| Formula | Theory | Remark | Reaction energy (each species adsorbed separately) [eV] |
|---|---|---|---|
| surface reaction CCHCO_ads → CHC_ads + CO_ads over Ru(0001) | optB88-vdW//rev-vdW-DF2 | not checked against measurements | -0.56 |